- β-BaHfP2O8, under biaxial strain of +0.75% in the (0001) plane: PBEsol V/N 15 Å³/atom
- Sr2PtPd3 (R-3m): PBEsol incompressibility 106 GPa